Computed values

amorphous SiO2 with a surface OH density of 4.1 nm⁻², band of the O-H stretch of hydrogen-bonded OH bonded to Si (the highest in wavenumber of 3 such; one mode per cell) at the reacting site after the step O-H* + SiMe2(NMe2)2 → O-SiMe(NMe2)2* + CH4, computational cell 1.5 nm² in area by rev-vdW-DF2 (remark: one small patch, and a learned potential made the glass; the product may have lower forms) → bond length averaged over the stretching bonds 0.995 Å
otherwise H-terminated Si(001)-2×1, band of the symmetric Sn-H stretch of SnH3 bonded to Ge (one mode per cell) at the reacting site after the step SnH4(g) → SnH3* + H* (at the two atoms of one dimer (bare Ge and bare Ge)), computational cell 2.4 nm² in area by rev-vdW-DF2 (remark: the product may have lower forms) → bond length averaged over the stretching bonds 1.726 Å
NH2/NH-terminated β-Si3N4(0001) (6.0 NH2 nm⁻², 6.0 NH nm⁻²), band of the N-H stretch of weakly hydrogen-bonded NH2 bonded to Si (one mode per cell) at the reacting site after the step N-HfCl3* + NH3 → N-HfCl2(NH2)* + HCl (earlier: HfCl4 binds at N-H and loses Cl as HCl), computational cell 1.5 nm² in area by r2SCAN+rVV10 (remark: the product may have lower forms) → bond length averaged over the stretching bonds 1.021 Å, longitudinal Cartesian force constant between the bonded atoms 38.4 eV/Å², H···N hydrogen bond distance 2.25 Å